| Compound | Symmetry | System | Theory | Remark | Result |
|---|---|---|---|---|---|
| diamond cubic Si | Fd-3m | Zn on Si's site next to interstitial Cr, net spin 4 μB at charge 0 and 5 μB at charge -1 | HISS | the carrier changes its orbital on the way; such barriers missed their lab check, and real ones can be far lower | classical capture barrier from the configuration-coordinate curves (electron capture at charge 0) 0.24 eV; Marcus capture barrier (electron capture at charge 0) 0.20 eV; Marcus capture barrier (hole capture at charge -1) 2.29 eV |
| diamond-cubic Ge | Fd-3m | B on Ge's site next to a vacancy of Ge, net spin 0 μB at charge -1 and 1 μB at charge -2 | HISS | the spin is unsure; the pair isn't bound at some charges; from an extrapolated curve; such barriers missed their lab check, and real ones can be far lower | classical capture barrier from the configuration-coordinate curves (electron capture at charge -1) 0.29 eV |
| baddeleyite-type HfO2 | - | Si–Nb defect pair (Si_Hf–Nb_Hf), overall spin moment 1 μB when the defect charge is +2, 0 μB when it is +1 | DD-r²SCAN | the same atoms are lower as another defect; the host also self-traps holes; from an extrapolated curve; such barriers missed their lab check, and real ones can be far lower | classical capture barrier from the configuration-coordinate curves (hole capture at charge +1) 0.02 eV; Marcus capture barrier (hole capture at charge +1) 0.04 eV |
| InGaZnO4 | No. 10 | F–Si defect pair (F_i–Si_Ga), ordered cation arrangement, net magnetization 2 μB (q = +2), 1 μB (q = +1) | HSE06 | the same atoms are lower as another defect; the pair isn't bound at some charges; such barriers missed their lab check, and real ones can be far lower | classical capture barrier from the configuration-coordinate curves (hole capture at charge +1) 0.22 eV |